| Formula | Space group | System | Method | Calculated smallest direct gap [eV] |
|---|---|---|---|---|
| BeZnTe2 | R3m | - | HSE06 | 2.971 |
| KF2 | R-3m | - | HSE06 | 2.664 |
| SnHfSiGeO7 | P1 | uniaxial strain ε = -1.2% along [001] | sX-LDA | 3.850 |
| CdPb2S3 | Immm | - | GW (G0W0@r²SCAN) | 1.804 |